Q: What does r2SCANh give for hexagonal rubidium hexafluoromanganate(IV) (ferromagnetic configuration)?
A: The highest spin magnetic moment among all atomic sites is 2.839 μB.

Task: estimate the PBEsol+U+SOC result for GdLiS2 in R-3m.
Answer: highest spin magnetic moment among all atomic sites 6.827 μB and max. abs. orbital moment on a single atom 0.007 μB

Task: estimate the LDA result for Zr2TiVS8 in P-3m1 (2 GPa).
Answer: highest spin magnetic moment among all atomic sites 1.014 μB

Task: estimate the HSEsol result for HfZrVTe6 in Cm (spins alternating (110) planes).
Answer: highest spin magnetic moment among all atomic sites 2.027 μB